Simulation summary

Task: estimate the DFT (LDA) result for TiWO5 in Amm2.
Answer: distance from tungsten to the furthest atom in its first coordination sphere 1.992 Å

Q: What does DFT-PBE give for WMoO4 in Cmmm (-0.75% uniaxial strain along [010])?
A: The distance from tungsten to the furthest atom in its first coordination sphere is 2.034 Å and the average transverse strain is 0.125 %.